Simulation summary

According to SCAN, NaTa3O8 (Pmmn) (remark: doubtful: it includes the strain energy of another functional's geometry) has an energy of formation of -2.99 eV/atom.
At the rSCAN level, cubic Cs<sub>2</sub>CuF<sub>6</sub> (Fm-3m) shows a calculated band gap of 0.00 eV.
According to DFT-PBE, trigonal ordered CdSe<sub>0.25</sub>Te<sub>0.75</sub> (P3m1) (under biaxial strain of +1% in the (0001) plane) (remark: without LO-TO splitting) has a top optical phonon of 171 cm-1.
According to DFT-PBEsol, monoclinic Sc<sub>2</sub>GeSiO<sub>7</sub> (Cm) (under biaxial strain of -3% in the (001) plane) has a volume of 11.6 Å³/atom.
At the DFT (LDA) level, cerussite (lead carbonate) shows a calculated smallest direct gap of 3.209 eV. In experiments on it, the band gap is 4.4 eV.
According to PET-OMat-S (machine-learned potential), trigonal ordered In<sub>0.75</sub>Al<sub>0.25</sub>P<sub>0.75</sub>As<sub>0.25</sub> (P3m1) ([0001] axis strained by +1.5%, remaining dimensions unchanged) has an energy relative to the unstrained cell of 2.231 meV/atom and a uniaxial stress, positive in tension of 1.820 GPa.
According to DFT-PBEsol, rhombohedral Tl<sub>3</sub>SbS<sub>3</sub> (R3m) ([11-20] axis strained uniaxially by +2.25%) has an energy relative to the unstrained cell of 1.134 meV/atom and a uniaxial stress, positive in tension of 0.573 GPa.
According to DFT-PBE, Li2PdSb (F-43m) (remark: without LO-TO splitting) has a top optical phonon of 353 cm-1.